First-principles data

crystal & symmetry & case & method & remark & result \\
\hline
germanium (Ge) & No. 227 & B on an interstitial site at the Shockley partial with a 90° angle between Burgers vector and dislocation line, Burgers vector 1/6⟨112⟩, line along ⟨110⟩, glide plane (111), core structure: glide set, with the double-period reconstruction, one defect per 16.1 Å of line & HSE06 on r2SCAN geometries & the same calculation in r2SCAN missed its lab check in Si; the core shifts or is rebuilt, so it depends on the defects' spacing; an electronic state is unsure & defect–dislocation interaction energy at E$_F$ = E$_g$/2 above the VBM, attraction counted as positive, charge -1 at the core and +1 in bulk 2.51 eV; defect–dislocation binding energy for q = -1, positive for attraction 2.76 eV \\
SiH$_2$Cl$_2$* → SiHCl$_2$* + H* on the Ni-terminated (100) surface of δ-Ni$_2$Si (b < a < c setting) with 5.7 CO/nm² preadsorbed & - & lateral cell area: 1.05 nm² & rev-vdW-DF2 & this method missed its lab check on clean surfaces' barriers; the layer rearranges into a higher form than its reference, and a lower one may exist; an adsorbed state may be short-lived & activation energy from the adsorbed reactant 0.04 eV \\
subsurface interstitial Si under the Cu(100) surface & - & 1.7 Si atoms/nm², most stable site 2.15 to 4.3 Å deep & rev-vdW-DF2 & metastable, as a structure with a displaced host atom lies over 1 eV lower & maximum atomic displacement d$_{max}$ in the host 0.79 angstrom; host-lattice strain energy 2.79 eV \\
5-atom Re nanocluster on a single-layer 1T-HfS$_2$ nanosheet & - & most stable structure located, not reacted with the substrate & PBEsol & the same calculation in r2SCAN+rVV10 missed its lab check; a much lower form may have been missed; a larger cell may hold a lower, longer shape; rests on an intact structure that is metastable against reacting with the surface; the flat form isn't level & binding energy per atom relative to isolated adatoms (positive = bound) 0.66 eV; energy required to detach a single atom from the cluster onto the bare surface as an isolated adatom 0.82 eV; formation energy per atom with respect to bulk metal 2.96 eV; binding energy per atom relative to free atoms (positive = bound) 5.82 eV \\